Calculated properties

[rev-vdW-DF2//r2SCAN+rVV10] α-cristobalite SiO₂(101) at 4.9 OCH₃/nm², etch step (*O)3Si(OCH3) + HF(g) + HF(g) → (*O)3SiF + CH3OH(g) + HF(g) (HF replacing OCH3, with a second HF as the proton's relay), 1.63 nm² surface cell (remark: r2SCAN+rVV10 missed its lab check on barriers): E_act (adsorbed reactants → TS) = 0.91 eV, relative TS energy (separated reactants = 0) = -0.06 eV, activation energy of the reverse reaction starting from the adsorbed products = 1.27 eV, overall activation energy (maximum energy rise from any state to any later state, desorption included) = 1.08 eV